Calculated properties

- regular O atom near the a-Al$_{2}$O$_{3}$/a-InGa$_{3}$Zn$_{2}$O$_{8}$ interface, 4.0 Å into the amorphous InGa3Zn2O8 from interface 1, total charge +1, reaction: O-H → H on another O, sought towards the channel's middle: HSE06 + transition-state theory with a kT/h prefactor (remark: one path at one site in one model; the products have a lower arrangement; not checked against measurements) log10 k_−1 (k_−1 in s⁻¹, reverse step, ZPE-corrected) at 125 °C 6.2, log10 k_−1 (k_−1 in s⁻¹, reverse step, ZPE-corrected) at 400 °C 9.2